Hf₂SSe₃ [#164], substitutional arsenic on the sulfur site, 1 in 6 | SevenNet-l3i5+D3(BJ) (machine-learned potential) | substitutional energy 2.26 eV
SiGe [#1], substitutional carbon on the germanium site (site 4 of 4), 1 in 16 | vdW-DF-C09 (remark: doubtful: it includes the strain energy of another functional's geometry) | substitutional energy 1.42 eV
delta-AuSn [#194], substitutional bismuth on the tin site, 1 in 16 | DFT (PBE) (remark: doubtful: it includes the strain energy of another functional's geometry) | substitutional energy 0.27 eV
TiSiC₂ [#186], substitutional phosphorus on the carbon site (next to 1 Si and 3 Ti), 1 in 16 | MACE-MPA-0 (machine-learned potential) | substitutional energy 0.69 eV
2H-LaBr2 [P63/mmc], Sr substituting for La, 1 in 8 | PET-OMat-S (machine-learned potential) (remark: doubtful: it includes the strain energy of another functional's geometry) | substitutional energy -0.17 eV
In4P3As [Pm], Ge substituting for P (site 3 of 3), 1 in 12 | PET-OMat-S (machine-learned potential) | substitutional energy 1.14 eV
GeSi₃O₈ [#5], substitutional aluminum on the silicon site (site 1 of 2), 1 in 6 | r2SCAN meta-GGA | substitutional energy 2.68 eV
TiO2-II [Pbcn], F substituting for O, 1 in 16 | SevenNet-0 (machine-learned potential) | substitutional energy -0.32 eV